First-principles data

- La2 Mg1 Te4 (space group R-3m, No. 166): r²SCAN+D3(BJ) ΔEf -1.50 eV/atom
- Re1 S8 Ti1 V2 (space group Amm2, No. 38): HSE06+D3(BJ) (remark: doubtful: it includes the strain energy of another functional's geometry) ΔEf -1.09 eV/atom
- Cd1 Ge1 K2 S1 Se3 (space group Cmm2, No. 35): PBEsol ΔEf -0.80 eV/atom
- Hf1 Pb2 Se4 (space group I4/mmm, No. 139): HSE06 ΔEf -0.76 eV/atom
- Au1 Bi1 Sn2 (space group P2₁/m, No. 11): PET-OMat-S (machine-learned potential) ΔEf -0.05 eV/atom
- VGe (space group P213): HSE06 ΔEf -0.31 eV/atom
- S1 Se3 (space group C2, No. 5), ordered, space group C2, 50% unlike pairs: rev-vdW-DF2 ΔEf 0.04 eV/atom
- Au1 C2 Hg1 Sc4 (space group P-6m2, No. 187): PET-OMAD-S (machine-learned potential) ΔEf -0.60 eV/atom
- Co3 Mo2 Ru1 (space group R-3m, No. 166): PET-OMat-S (machine-learned potential) ΔEf 0.08 eV/atom
- YCrB4 (space group Cmmm): PET-OMat-S (machine-learned potential) ΔEf -0.66 eV/atom
- Au1 C4 Cu1 Rb2 (space group P4/mmm, No. 123): PET-MAD-S 1.6+D3(BJ) (machine-learned potential) ΔEf 0.19 eV/atom
- Si1 Sn1 V6 (space group Pm-3, No. 200): SevenNet-0 (machine-learned potential) ΔEf -0.25 eV/atom
- Hf1 Mg1 Te2 (space group P6₃/mmc, No. 194): r²SCAN+rVV10 ΔEf -0.78 eV/atom
- Ge1 Pd1 Sm1 (space group Cmcm, No. 63): PBEsol ΔEf -0.84 eV/atom
- Cd3 K1 Li1 O4 (space group Cm, No. 8): r²SCAN ΔEf -1.41 eV/atom
- Cu1 Ge2 La1 Zn1 (space group I-4m2, No. 119): HSE06 ΔEf -0.58 eV/atom
- Ir1 Ni3 Pt4 (space group I4/mmm, No. 139): PBEsol ΔEf -0.03 eV/atom
- TiNb2PtCu6 (space group P4mm): PBEsol ΔEf -0.08 eV/atom
- HfPd2Al (space group P63/mmc): r²SCAN+rVV10 (remark: doubtful: it includes the strain energy of another functional's geometry) ΔEf -0.85 eV/atom
- Li6 Ti1 Y2 (space group P6/mmm, No. 191): HSE06 (remark: doubtful: it includes the strain energy of another functional's geometry) ΔEf 0.28 eV/atom
- Pd2 Te3 (space group R-3, No. 148): HSE06 (remark: doubtful: it includes the strain energy of another functional's geometry) ΔEf -0.42 eV/atom
- Pt2Cu3Ag2 (space group R3m): SOGGA11 (remark: doubtful: it includes the strain energy of another functional's geometry) ΔEf -0.03 eV/atom
- Mn1 Pt1 Ti1 Tl1 (space group F-43m, No. 216): WC (remark: doubtful: it includes the strain energy of another functional's geometry) ΔEf -0.07 eV/atom
- C1 Ga2 Sc4 (space group I4/mmm, No. 139): vdW-DF-cx ΔEf -0.60 eV/atom
- I4 Rb1 Tl3 (space group Cmmm, No. 65): vdW-DF3-opt1 ΔEf -1.08 eV/atom
- As2 Ga1 In1 (space group Fd-3m, No. 227): HSE06 (remark: doubtful: it includes the strain energy of another functional's geometry) ΔEf -0.05 eV/atom
- Ag2 Al2 S2 Se1 Te1 (space group P1, No. 1), ordered, space group P1, 50% unlike pairs: r²SCAN ΔEf -0.56 eV/atom
- S4 Sn1 V1 (space group I-4, No. 82): PET-OMat-S (machine-learned potential) ΔEf -0.47 eV/atom
- Co1 Mn4 Ni3 (space group Fmm2, No. 42): PBEsol ΔEf -0.07 eV/atom
- Y2AuMg (space group Fm-3m): PET-MAD-S 1.6 (machine-learned potential) ΔEf -0.46 eV/atom
- C16 Co2 F24 S8 (space group P-1, No. 2): rVV10 ΔEf -1.07 eV/atom
- As10Te3 (space group R-3m): PET-MAD-S 1.6 (machine-learned potential) (remark: doubtful: it includes the strain energy of another functional's geometry) ΔEf 0.07 eV/atom